DFT results

Task: estimate the RPBE result for interstitial C at the Σ11 (113)[1-10] symmetric tilt grain boundary in L12 Al3Sc (segregant areal density 0.9 nm^-2) (remark: not checked against measurements).
Answer: segregation energy at the most favourable site relative to the corresponding bulk Al₃Sc site, negative if bound -0.37 eV

Q: What does optB88-vdW//rev-vdW-DF2 give for CHCCHCCH adsorbed on Mo(110) (remark: the same calculation in rev-vdW-DF2 missed its lab check)?
A: The formation energy ΔEf with respect to gaseous CH₄ and H₂ is 3.57 eV.

Task: estimate the r2SCAN ΔSCF on r2SCAN+rVV10 geometries result for an O atom (in C3H11HfO6Ti; bonded to H and Hf; one of 2 alike) of the adsorbed product of the step Hf-O-H* + Ti(OMe)4 → Hf-O-Ti(OMe)3* + MeOH (earlier: HfCl4 binds at O-H and loses Cl as HCl, then H2O replaces the grafted group's Cl with OH, releasing HCl (three times)) on α-cristobalite SiO₂(101) slab with single (Q3) silanols at a coverage of 4.9 nm⁻² (areal coverage of 0.61 per square nanometer) (remark: its lab check passed, but had no case like this; the product may have lower forms).
Answer: O 1s core ionization energy (relative to the vacuum level of the surface with no adsorbate, calibrated using one experimental peak) 537.43 eV, O 1s chemical shift referenced to the substrate's own O 1s line -0.55 eV, initial-state component of the O 1s binding energy shift with respect to the substrate line -0.56 eV and core-hole screening contribution to the O 1s BE shift relative to the substrate signal 0.01 eV

Task: estimate the rev-vdW-DF2 result for the band of the Si-O stretch of O bonded to two Al and Si (mixed with the skeletal bend at Si bonded to two C, N and O; one mode per cell) at the reacting site after the step O-H* + SiMe2(NMe2)2 → O-SiMe2(NMe2)* + HNMe2 on hydroxylated α-Al2O3(0001), with 15.3 bridging OH per nm² (1.4 nm² cell) (remark: such values missed their lab check in r2SCAN+rVV10; the product may have lower forms).
Answer: ω_harm 888 cm^-1